First-principles data

compound  space group  system  method  remark  E_f [eV per atom]  experiment
Sr2PdMgO4  P4/mmm, no. 123  -  DFT (LDA)  -  -2.08  -
diphosphorus triselenide (P2Se3)  P2_1/c, no. 14  -  PBE+D3(BJ)  -  0.07  -
tungsten(VI) oxide (WO3)  Pbcm, no. 57  -  DFT-r2SCAN  doubtful: it includes the strain energy of another functional's geometry  -2.27  WO3 (P21/c): formation enthalpy -200.84 kcal/mol (298 K)
niobium diarsenide (NbAs2)  C2/m, no. 12  C2 starting geometry  DFT-PBE  -  -0.54  -